| Crystal | Space group | Case | Method | Remark | Energy of formation [eV] |
|---|---|---|---|---|---|
| tetragonal As2Zn | I4122 | neutral arsenic-on-zinc antisite defect, 24-site supercell, μ_Zn at the Zn-rich limit | DFT (r2SCAN) | doubtful | 2.5 |